scandium gallium nitride (Sc3Ga2N5) (space group Immm, orthorhombic), (001)-oriented surface, 7.7 Å thin film / DFT (PBEsol) / surface energy γ: 2.75 J/m2
gold indium antimonide (Au6In3Sb2) (space group P21/c, monoclinic), (010)-oriented surface, 11.3 Å thin film / HSE06 hybrid DFT (remark: doubtful: it includes the strain energy of another functional's geometry) / surface energy γ: 0.44 J/m2